DFT results

PBEsol run on Ag5Sn (1 0 0) surface [Cmmm], t_film = 4.2 Å finished: surface energy per unit area = 0.98 J/m2
r2SCAN run on V8Mo (1 0 1) surface [I4/mmm], t_film = 11.3 Å finished: surface energy per unit area = 2.79 J/m2